## film of trigonal HfS2(0001) on tetragonal AgGaS2(110)
r²SCAN+rVV10 results
work of separation: 0.21 J/m²
shortest distance across: 3.27 Å
interface dipole: -0.01 eV

## cubic GaP(110)/cubic ZnS(110) heterojunction
r²SCAN+rVV10 with HSE06 band edges results
valence offset (film less substrate): 1.13 eV
conduction offset (film less substrate): -0.06 eV
experiment: the interface of ZnS with GaP: valence band offset = 0.83 eV (GaP's edge is the higher)

## Nb(110)–MgF2(101) (rutile type) interface
r²SCAN+rVV10 with HSE06 band edges results
electron barrier: 2.63 eV

## C2/m Al2O3(100) on P42/mnm MnO2(100)
r²SCAN+rVV10 with HSE06 band edges results
valence offset (film less substrate): -0.36 eV
conduction offset (film less substrate): 4.51 eV